First-principles data

Calculations on MgZn5Ga6 (P2/m, #10) with r2SCAN yield an interband ε2 (0.5 eV) of 121, an interband ε2 (0.75 eV) of 53, an interband ε2 (1 eV) of 44, an interband ε2 (1.25 eV) of 37, an interband ε2 (1.5 eV) of 37 and an interband ε2 (2 eV) of 27.

Calculations on Rb3NaPb2F9 (P-3m1, #164) with r2SCAN yield an interband ε2 (0.5 eV) of 0.00, an interband ε2 (0.75 eV) of 0.10, an interband ε2 (1 eV) of 1.5, an interband ε2 (1.25 eV) of 2.0, an interband ε2 (1.5 eV) of 1.8 and an interband ε2 (2 eV) of 0.47.

With r2SCAN, we obtain for Ta3Mo2Pd (P4/mmm) an interband ε2 (3 eV) of 18 and an interband ε2 (5 eV) of 15.

Calculations on Ca2AuSn (P4/mmm) with r2SCAN yield an interband ε2 (3 eV) of 7.4 and an interband ε2 (5 eV) of 4.3.

Calculations on Hf4N (Pm-3m) with r2SCAN yield an interband ε2 (3 eV) of 14 and an interband ε2 (5 eV) of 7.3.

With r2SCAN, we obtain for Mg3AgGa (C2/m, #12) an interband ε2 (3 eV) of 6.7 and an interband ε2 (5 eV) of 1.5.

Calculations on V5WMo2 (Pbam, #55) with r2SCAN yield an interband ε2 (3 eV) of 25 and an interband ε2 (5 eV) of 14.

Calculations on LaRhPdIn (P-3m1, #164) with r2SCAN yield an interband ε2 (0.5 eV) of 80, an interband ε2 (0.75 eV) of 40, an interband ε2 (1 eV) of 31, an interband ε2 (1.25 eV) of 23, an interband ε2 (1.5 eV) of 18 and an interband ε2 (2 eV) of 12.

With r2SCAN, we obtain for L21 Au2MnAl an interband ε2 (0.5 eV) of 21, an interband ε2 (0.75 eV) of 22, an interband ε2 (1 eV) of 22, an interband ε2 (1.25 eV) of 19, an interband ε2 (1.5 eV) of 8.6 and an interband ε2 (2 eV) of 8.8.

Calculations on Ni4RhGa5 (P4/mmm) with r2SCAN yield an interband ε2 (0.5 eV) of 56, an interband ε2 (0.75 eV) of 18, an interband ε2 (1 eV) of 18, an interband ε2 (1.25 eV) of 12, an interband ε2 (1.5 eV) of 8.5 and an interband ε2 (2 eV) of 11.

With r2SCAN, we obtain for YPd7As2 (I4/mmm) an interband ε2 (3 eV) of 13 and an interband ε2 (5 eV) of 8.2.

Calculations on YScPdZn (F-43m, #216) with r2SCAN yield an interband ε2 (0.5 eV) of 99, an interband ε2 (0.75 eV) of 31, an interband ε2 (1 eV) of 12, an interband ε2 (1.25 eV) of 7.4, an interband ε2 (1.5 eV) of 9.2 and an interband ε2 (2 eV) of 7.1.

With r2SCAN+rVV10, we obtain for SrEu2SbBr3 (P4/mmm) an interband ε2 (0.5 eV) of 3.8, an interband ε2 (0.75 eV) of 2.9, an interband ε2 (1 eV) of 1.9, an interband ε2 (1.25 eV) of 1.3, an interband ε2 (1.5 eV) of 1.0 and an interband ε2 (2 eV) of 2.5.

With r2SCAN+rVV10, we obtain for PtSbSe4 (C2/m, #12) an interband ε2 (0.5 eV) of 5.3, an interband ε2 (0.75 eV) of 6.9, an interband ε2 (1 eV) of 7.0, an interband ε2 (1.25 eV) of 9.3, an interband ε2 (1.5 eV) of 8.6 and an interband ε2 (2 eV) of 12.

With r2SCAN, we obtain for CaScSn2 (Amm2) an interband ε2 (3 eV) of 14 and an interband ε2 (5 eV) of 8.9.

Calculations on Hf2Pd3Cu3 (R32, #155) with r2SCAN yield an interband ε2 (0.5 eV) of 22, an interband ε2 (0.75 eV) of 11, an interband ε2 (1 eV) of 4.0, an interband ε2 (1.25 eV) of 5.2, an interband ε2 (1.5 eV) of 15 and an interband ε2 (2 eV) of 27.

Calculations on Ca2Ni4InSb3 (P-4m2, #115) with r2SCAN yield an interband ε2 (3 eV) of 7.4 and an interband ε2 (5 eV) of 6.5.

Calculations on Rh4Sb (I4/m) with r2SCAN yield an interband ε2 (3 eV) of 14 and an interband ε2 (5 eV) of 6.9.

With r2SCAN, we obtain for Pd2Tl (Pnma, #62) an interband ε2 (0.5 eV) of 42, an interband ε2 (0.75 eV) of 34, an interband ε2 (1 eV) of 43, an interband ε2 (1.25 eV) of 39, an interband ε2 (1.5 eV) of 27 and an interband ε2 (2 eV) of 16.

With r2SCAN, we obtain for dhcp cobalt metal an interband ε2 (3 eV) of 14 and an interband ε2 (5 eV) of 4.2.

With r2SCAN+rVV10, we obtain for Sr2LaGaO (P4/mmm) an interband ε2 (0.5 eV) of 24, an interband ε2 (0.75 eV) of 17, an interband ε2 (1 eV) of 19, an interband ε2 (1.25 eV) of 19, an interband ε2 (1.5 eV) of 20 and an interband ε2 (2 eV) of 15.

Calculations on TaPd5 (Cmmm) with r2SCAN yield an interband ε2 (3 eV) of 24 and an interband ε2 (5 eV) of 6.7.

With r2SCAN, we obtain for Ag4Au2Bi3 (C2/m, #12) an interband ε2 (0.5 eV) of 76, an interband ε2 (0.75 eV) of 55, an interband ε2 (1 eV) of 43, an interband ε2 (1.25 eV) of 41, an interband ε2 (1.5 eV) of 36 and an interband ε2 (2 eV) of 24.

With r2SCAN, we obtain for Sr4MgIn2 (R-3m) an interband ε2 (3 eV) of 5.9 and an interband ε2 (5 eV) of 3.1.